DFT results

Calculations on the (11-20) surface plane of trigonal GaB2P2Sb in #156 (7.2 Å film) with r2SCAN+D4 yield an E_vac − E_VBM of 5.1 eV.